DFT results

Compound	System	Method	Remark	Result
Si(100)-(2×1), with one OH and one H on each dimer, and every OH on the same side of the row	band of the O-H stretch of OH bonded to Hf and Si (one mode per cell) at the reacting site after the step O-H* + HfCl4 → O-HfCl3* + HCl, 1.2 nm² cell	r2SCAN+rVV10	the product may have lower forms	mean length of the stretching bonds 0.969 Å; Cartesian force constant between the bond's two atoms (along the bond) 46.3 eV/Å²
α-cristobalite SiO2(101) with 4.9 NH2 per nm²	band of the Hf-N stretch of N bonded to two C and Hf (mixed with the rock of CH3 bonded to C; rock of CH3 bonded to N; 2 modes per cell) at the reacting site after the step N-H* + Hf(NEtMe)4 → N-Hf(NEtMe)3* + HNEtMe, 1.6 nm² cell	r2SCAN+rVV10	one of several forms of this termination; the product may have lower forms	mean length of the stretching bonds 2.063 Å; Cartesian force constant between the bond's two atoms (along the bond) 15.1 eV/Å²; share of the named motion in the band 24 %
β-Si3N4(0001) with 6.0 NH2 and 6.0 NH per nm²	band of the antisymmetric N-H stretch of hydrogen-bonded NH2 bonded to Si (the higher in wavenumber of 2 such; one mode per cell) at the reacting site after the step N-MoF5* + N2H4 → N-MoF4(NHNH2)* + HF (earlier: MoF6 binds at N-H and loses F as HF; one surface proton had also moved), 1.5 nm² cell	PBEsol	the product may have lower forms	mean length of the stretching bonds 1.017 Å
hydroxylated α-Al2O3(0001), with 15.3 bridging OH per nm²	band of the Al-O stretch of OH bonded to two Al and Hf (mixed with the skeletal bend at Al bonded to six O; motion of the slab's own bonds; one mode per cell) at the reacting site after the step O-H* + HfI4 → O-HfI3* + HI, 1.4 nm² cell	r2SCAN+rVV10	the product may have lower forms	mean length of the stretching bonds 1.861 Å; Cartesian force constant between the bond's two atoms (along the bond) 6.8 eV/Å²